{"compound": "wurtzite GaN", "system": "boron–cadmium complex (B_Ga–Cd_Ga), charge 0, spin 1/2, about C1 symmetry, nucleus: Ga with 4 N at 1.91 to 2.04 Å, 2.04 Å from the atom with the most spin", "method": "PBEsol on HSE06 geometries", "⁶⁹Ga quadrupolar coupling constant C_Q [MHz]": 17.7, "Voronoi spin population of the atom [electrons]": -0.001}
{"compound": "β-Ga2O3", "space_group": "C2/m, No. 12", "system": "germanium–magnesium complex (Ge_Ga–Mg_Ga), charge +1, spin 1/2, on the Ga site with 4 O at a mean 1.84 Å and the Ga site with 6 O at a mean 2.00 Å, about C1 symmetry, nucleus: Ga with 4 O at 1.82 to 1.90 Å, 1.9 Å from the atom with the most spin, the higher in isotropic coupling's size of 2 such", "method": "DD-PBE0 on HSE06 geometries", "⁶⁹Ga quadrupolar coupling constant C_Q [MHz]": 29.4, "Voronoi spin population of the atom [electrons]": -0.005}